{"formula": "non-crystalline InGaZnO4 formed by cooling at 270 kelvin per picosecond", "case": "O atom (bonded to 1 In, 1 Ga and 1 Zn at 1.83 to 2.13 Å), quenched, defect-free, sample ID 1", "xc": "r2SCAN", "remark": "such values missed their lab check; a learned potential made the glass", "C_Q(¹⁷O) [MHz]": 5.24, "electric-field-gradient (EFG) asymmetry η": 0.62}
{"formula": "wurtzite AlN with 16.7% Zn and 16.7% Zr on the cation sublattice", "case": "(0001) film, biaxial strain ε = 0%, one quasi-random cation arrangement in an Al32Zn8Zr8N48 cell", "xc": "PBEsol", "remark": "not checked against measurements", "a [Å]": 3.225, "c lattice parameter [Å]": 5.055}
{"formula": "OH-terminated amorphous HfO2 (6.7 OH nm⁻²)", "case": "reaction Hf(NMe2)4 → HfC8H24N4(H)* (in which the surface's O-H bond parts, with what it took from the surface in brackets; Hf(NMe2)4 = tetrakis(dimethylamido)hafnium) at a full inhibitor layer of aniline (bound by aniline + OH* → C6H6N* + H2O; 4.2 per nm²), less one molecule per cell,, 1.19 nm² supercell", "xc": "HSE06-D3(BJ)//r2SCAN+rVV10", "remark": "not checked against measurements; from a constrained structure, not a true saddle; one patch of a glass that a learned potential made", "saddle-point energy relative to the isolated reactants [eV]": -0.82, "surface reaction barrier starting from the adsorbed state [eV]": 0.19, "TS energy on the inhibited surface relative to that on the uninhibited surface, each at its best site [eV]": 1.66}
{"formula": "Al5Mo", "sg": "R-3c", "case": "antisite disorder, long-range order parameter 0.74, where 1 is ordered and 0 random, atoms at rest, averaged over directions", "xc": "LDA + Kubo-Greenwood on PBEsol geometries", "remark": "not checked against measurements", "residual (zero-temperature) resistivity [μΩ-cm]": 220}
{"formula": "cation-codoped polar orthorhombic HfO2 containing Al (12.5% of cation sites) and Ta (12.5% of cation sites)", "case": "fully relaxed, single Hf24Al4Ta4O64 SQS", "xc": "PBEsol", "remark": "the cell is held, and may deform if free", "mean static dielectric constant at fixed strain": 25.1, "ε_11^S (static, a = long axis)": 19.5, "static dielectric constant along b at fixed strain": 27.9, "static dielectric constant parallel to the polarization axis c at constant strain": 27.9}
{"formula": "wurtzite GaN", "sg": "#186", "case": "nickel on the gallium site, neutral defect with 3 unpaired electrons, concentration 1 × 10²⁰ cm⁻³, directionally averaged", "xc": "PBEsol (partly with r2SCAN force constants) + T-matrix and Boltzmann transport", "remark": "the same calculation in r2SCAN missed its lab check; leaves out scattering by the defect's spin or reorientation", "lattice thermal conductivity κ_L at 200 K [W/(m K)]": 319, "lattice thermal conductivity κ_L at 400 K [W/(m K)]": 141, "lattice thermal conductivity κ_L at 600 K [W/(m K)]": 90.2}
{"formula": "beta′-AgZn", "xc": "PBEsol", "remark": "not checked against measurements", "ρ₀λ product (constant mean free path approximation) [×10⁻¹⁶ Ω m²]": 8.02}
{"formula": "fcc Au", "case": "migration of the Pt_Au–V_Au pair, path: the lowest for long-range travel", "xc": "r2SCAN", "remark": "a rival form or path lies close; the same calculation in PBEsol missed its lab check", "migration volume ΔV_m = ∂E_m/∂P [Å³]": 3.2, "rate of change of the diffusion barrier with equibiaxial tensile strain in the (111) plane, lowest value over orientations [meV/%]": -26, "dE_m/dε for in-plane biaxial strain, (111) plane (ε > 0 in tension, max. over orientations) [meV/%]": -8, "lowest (signed) strain coefficient of the migration energy among orientations, under uniaxial tension along [100] [meV/%]": -60, "maximum strain derivative of the migration barrier over orientations, uniaxial stress along [100] (tensile strain positive) [meV/%]": 27}
{"formula": "tetragonal (P42/nmc) phase of HfO2 doped with Gd on 6.25% of cation sites, with 1.56% of the O sites vacant for charge compensation", "case": "fully relaxed, single Hf30Gd2O63 SQS", "xc": "LDA", "remark": "the same calculation in r2SCAN+rVV10 missed its lab check; the cell is held, and may deform if free; functionals disagree widely", "mean static dielectric constant at fixed strain": 42.1, "lowest principal static dielectric constant at constant strain": 22.5, "intermediate principal value of the clamped static dielectric tensor": 46.2, "maximum principal static dielectric constant, strain-clamped": 57.5}
{"formula": "amorphous In-Ga-Zn-O (In:Ga:Zn = 4:1:1)", "case": "O atom (bonded to 2 In and 1 Ga at 1.90 to 2.19 Å), quenched, defect-free, sample ID 2", "xc": "LAK on r2SCAN geometries", "remark": "such values missed their lab check; a learned potential made the glass", "C_Q(¹⁷O) [MHz]": 4.25}
{"formula": "iPrOH adsorbed on Si(111), with one H on each top Si atom", "case": "coverage 0.87 per nm², intact", "xc": "r2SCAN+rVV10", "net charge of the adsorbed species by Bader partitioning [e]": -0.01, "ΔE_vac on adsorption [eV]": 0.14}
{"formula": "non-crystalline Ta2O5", "case": "reaction Ta-O + H2 → Ta-H + H-O of one molecule with one Ta-O bond, lowest value found among bonds of this type", "xc": "r2SCAN+rVV10", "remark": "this method missed its lab check on reaction energies; a learned potential made the glass; the search is unsure in glasses with a metal; reducing the cations instead may be far more favourable; the attacked bond doesn't fully break", "E(product) − E(empty glass) − E(free molecule) [eV]": 0.17}
{"formula": "asymmetric 73° grain boundary (1 0 -1)/(2 -1 -9) in D023 Al3Zr", "xc": "r2SCAN + Landauer transport", "remark": "this method missed its lab check on pure metals' clean boundaries; may not be converged", "specific resistance (resistance × area) [fΩ m²]": 3.16, "1 − T̄ for electrons incident from the (1 0 -1) grain (T̄ = mean transmission probability) [%]": 59.2, "1 − T̄ for electrons incident from the (2 -1 -9) grain (T̄ = mean transmission probability) [%]": 52.7, "Landauer conductance per unit area [×10¹⁵ S/m²]": 0.1771}
{"formula": "cubic diamond (C)", "case": "scandium substitutional, +1 charge state, 1 × 10²⁰ defects per cm³, excluding phonon scattering by free carriers", "xc": "HSE06 (partly with r2SCAN force constants) + T-matrix and Boltzmann transport", "remark": "the same calculation in r2SCAN missed its lab check on dopants that give free carriers; rough, as its electronic state depends on the k-points", "lattice thermal conductivity at 300 K with a boundary scattering length of 20 nm [W/(m K)]": 59.4, "lattice thermal conductivity at 300 K with a boundary scattering length of 100 nm [W/(m K)]": 147, "lattice thermal conductivity at 300 K with a boundary scattering length of 1000 nm [W/(m K)]": 264}
{"formula": "Cu", "sg": "#225", "case": "freestanding 3.1-nm-thick (111)-oriented thin film, slab of 15 atomic layers, ordered H adlayer (9 atoms/nm²) on the top surface", "xc": "r2SCAN", "vertical distance of hydrogen above the slab's uppermost atom [Å]": 0.85, "d_min(H_ads–Cu) [Å]": 1.70}
{"formula": "RuAl", "sg": "#221", "case": "step along [011] on the Al-terminated (100) surface, unreconstructed, one layer high, from the vicinal (2 -1 1) surface with terraces 4.2 Å wide, second lowest-energy edge termination in PBEsol at midway chemical potentials, whose least coordinated atom is Al with 4 neighbours, with 1 more Al atom per period than the crystal and its terraces would have", "xc": "LDA on rescaled PBEsol geometries", "remark": "such dipoles came out smaller than the few measured ones", "step-induced dipole moment μ per edge repeat (μ > 0 lowers the work function) [D]": -0.493}
{"formula": "YPt2In", "sg": "#194", "case": "r2SCAN lattice parameters and atomic positions", "xc": "HSE06 + Boltzmann transport with a constant relaxation time", "remark": "the same calculation in r2SCAN missed its lab check on Hall coefficients for a constant mean free path; the mean Hall coefficient's sign depends on the scattering that is assumed", "ordinary Hall coefficient R_0 at 295 K in a weak field parallel to a (negative for electron-like carriers) [×10⁻¹⁰ m³/C]": -0.514, "low-field ordinary Hall coefficient R_H at 295 K for B ∥ c [×10⁻¹⁰ m³/C]": 1.77, "direction-averaged initial slope dρ_H/dB of the ordinary Hall resistivity at 295 K (negative if electron-like) [×10⁻¹⁰ m³/C]": 0.248}
{"formula": "atomic Hf adsorbed on Hf/N-terminated HfN(100)", "xc": "optB88-vdW//rev-vdW-DF2", "remark": "the same calculation in rev-vdW-DF2 missed its lab check; the program warned about an electronic state", "formation energy with respect to Hf(s) [eV]": 2.17}
{"formula": "hydroxylated wurtzite ZnO(0001), with 5.6 bridging OH per nm²", "case": "reaction O-ZnEt* + N2O → O-Zn(OEt)* + N2 (oxidant's insertion; following O-H* + ZnEt2 → O-ZnEt* + C2H6; the grafted Zn is bonded to one O and one OH of the surface), 1.08 nm² cell", "xc": "RPBE//r2SCAN+rVV10", "remark": "not checked against measurements; a structure isn't fully relaxed; the polar slab has an unscreened field", "barrier height referenced to the adsorbed state [eV]": 1.43, "energy of the transition state above the separated reactants [eV]": 1.72, "reverse barrier from the adsorbed products [eV]": 3.85, "E_a,overall incl. desorption (largest energy increase from any state to a later one) [eV]": 1.72}
{"formula": "gas-phase reaction Si(iBu)(NMe2)3 → Si(NMe2)3 + iBu", "xc": "PBE0-D3(BJ)", "bond dissociation enthalpy (BDE) at 298 K [kJ/mol]": 352.9, "molar reaction entropy Δ_rS_m at 298 K and 1 bar [J/(mol K)]": 226}
{"formula": "calcium–barium neutral-atom pair in isolation", "case": "energies in the center-of-mass system, collision at zero impact parameter, lowest state found", "xc": "scalar-relativistic LDA", "remark": "not checked against measurements", "classical turning point at 1 eV [Å]": 2.535, "classical turning point at 3 eV [Å]": 2.184, "classical turning point at 10 eV [Å]": 1.835, "classical turning point at 30 eV [Å]": 1.510, "classical turning point at 100 eV [Å]": 1.160, "classical turning point at 300 eV [Å]": 0.872}
{"formula": "BO* on Mo(321)", "xc": "optB88-vdW//rev-vdW-DF2", "remark": "the same calculation in rev-vdW-DF2 missed its lab check", "E_form (ref. BH3(g), H2O(g), H2(g)) [eV]": -3.15}
{"formula": "Ta at the Σ11 (113)[1-10] symmetric tilt grain boundary in fcc Ir", "case": "substituting for Ir, 1.17 solute atoms per nm²", "xc": "PBEsol + spin-orbit coupling + Landauer transport", "remark": "the same calculation in r2SCAN missed its lab check on pure metals' clean boundaries; may not be converged", "additional specific resistance due to the solute [fΩ m²]": 0.069, "specific resistance (resistance × area) [fΩ m²]": 0.397, "mean probability of electron backscattering at the interface [%]": 43.5, "Landauer conductance per unit area [×10¹⁵ S/m²]": 1.096}
{"formula": "indium zinc oxide (amorphous, 1 In per 5 Zn)", "case": "O atom (bonded to 2 In and 2 Zn; 3.11 Å from the defect) at an O vacancy holding one H (charge -1; as H on metal; the missing O was bonded to 3 In; nearest metals In at 2.1 Å, In at 2.1 Å, In at 2.3 Å, In at 3.5 Å and Zn at 3.5 Å)", "xc": "HSE06 on r2SCAN geometries", "remark": "such values missed their lab check; a learned potential made the glass; it may ionize in a larger cell; metals trap two of the electrons, and in HSE06 such forms are almost never as stable as charge +1; the sign means little, as η is near 1", "C_Q(¹⁷O) [MHz]": 1.77}
{"formula": "interstitial O in amorphous In-Zn oxide (In:Zn = 1:2)", "case": "at a site where it rests at charge 0 as a peroxide ion, with O bonded to In at 2.18 Å, In at 2.23 Å, In at 2.32 Å, and O bonded to Zn at 2.02 Å, Zn at 2.05 Å, Zn at 2.27 Å, Fermi level at the conduction band minimum, against ½O2", "xc": "HSE06 (relaxed in HSE06)", "remark": "a learned potential made the glass; not checked against measurements, and a related check on crystals missed; one site in one model; includes a lasting rearrangement of the glass", "formation energy in charge state 0 [eV]": 0.72}
{"formula": "amorphous Si3N4 with 4.3 NH2 and 4.3 NH per nm²", "case": "MoCl5 adsorbed on a full inhibitor layer of pinacolborane (bound by HBpin + H* → BC6H12O2* + H2; 1.7 per nm²), less one molecule per cell,, 1.16 nm² cell, gas at 10 Pa", "xc": "transition-state theory on HSE06-D3(BJ)//r2SCAN+rVV10", "remark": "not checked against measurements; one patch of a glass that a learned potential made; the slab has a lower form; with estimated vibrations", "base-10 logarithm of the equilibrium fractional coverage of the intact adsorbate at 400 °C, without reactions": -3.6}
{"formula": "F-43m InAs host with beryllium incorporated at 3.7% of the indium lattice positions (6.6×10²⁰ cm⁻³)", "case": "periodic impurity array (q = 0), undoped r2SCAN+rVV10 latt. params., w/o SOC", "xc": "LAK on r2SCAN geometries", "remark": "the same calculation in HSE06 missed its lab check", "Burstein–Moss shift of the undoped host at the same hole concentration in the rigid-band approximation [eV]": 0.382, "optical effective mass of the undoped host at the same hole concentration in the rigid-band approximation [m0]": 0.494, "unscreened ħω_p (undoped host, rigid bands, same hole concentration) [eV]": 1.35}
{"formula": "Mo(NMe2)4 adsorbed on dried amorphous SiO2, with strained, exposed Si and 1.4 free OH per nm²", "case": "0.69 intact molecules per nm²", "xc": "r2SCAN+rVV10", "remark": "the program warned about an electronic state; not fully relaxed; one small patch, and a learned potential made the glass; the surface is metastable, as it has a lower form; at best metastable, as a reacted form is lower in r2SCAN+rVV10", "E_def,surf [eV]": 3.78, "molecular deformation energy on adsorption [eV]": 2.12, "interaction energy between the distorted adsorbate and distorted surface [eV]": -8.23, "adsorption energy contribution from nonlocal vdW correlation [eV]": -0.86}
{"formula": "gaseous Cu(OH)(Me-amd)", "case": "name: (N,N'-dimethylacetamidinato)(hydroxo)copper", "xc": "PBE0-D3(BJ)//ωB97X-D3(BJ)", "remark": "not checked against measurements", "vertical IE [eV]": 7.56, "vertical detachment energy of the rearranged anion [eV]": 2.64}
{"formula": "NbIrSi", "sg": "#62", "case": "r2SCAN cell and atomic positions, with c > a > b", "xc": "PBEsol + Boltzmann transport with a constant mean free path", "remark": "the same calculation in r2SCAN missed its lab check; a component's sign depends on the scattering that is assumed", "ordinary Hall coefficient R_0 at 295 K in a weak field parallel to a (negative for electron-like carriers) [×10⁻¹⁰ m³/C]": 1.78, "ordinary Hall coefficient R_0 at 295 K in a weak field parallel to b (negative for electron-like carriers) [×10⁻¹⁰ m³/C]": 2.19, "low-field ordinary Hall coefficient R_H at 295 K for B ∥ c [×10⁻¹⁰ m³/C]": -12.1, "direction-averaged initial slope dρ_H/dB of the ordinary Hall resistivity at 295 K (negative if electron-like) [×10⁻¹⁰ m³/C]": -2.70}
{"formula": "4H-SiC", "sg": "#186", "case": "interstitial oxygen atom, 4H structure, spin-1/2 center with net charge +1 and roughly Cs symmetry", "xc": "HSE06", "combined contribution of all carbon atoms to the net spin magnetisation [electrons]": 0.87, "combined contribution of all oxygen atoms to the net spin magnetisation [electrons]": 0.05, "combined contribution of all silicon atoms to the net spin magnetisation [electrons]": 0.07}
{"formula": "aqueous cleavage of the Si-Si bond of SiH(OH)-SiH2 in the ring SiH(OH)(SiH2)3 (a cluster model of amorphous silicon) by OH⁻", "case": "microsolvated by 3 extra waters, 1 mol/L etchant, associative route", "xc": "ωB97M-V/C-PCM//B3LYP-D4", "remark": "this method missed its lab check", "Gibbs energy change ΔG for forming the prereaction complex from the separated reactants at 25 °C [kJ/mol]": -21.0, "ΔG_TS1 relative to the sum of the isolated reactants (Si–O bond making, T = 25 °C) [kJ/mol]": 24.9, "relative Gibbs energy of intermediate 1 (adduct, 25 °C, separated reactants = 0) [kJ/mol]": -15.3, "Gibbs energy change from the separated reactants to transition state 2 (Si–Si bond scission) at 25 °C [kJ/mol]": -12.2, "Gibbs energy of the 2nd intermediate with respect to the infinitely separated reactants at 25 °C (bond ruptured, new group attached to the centre) [kJ/mol]": -72.1, "ΔG(TS3, 2 H transfers) vs. separated reactants at 25 °C [kJ/mol]": -53.6}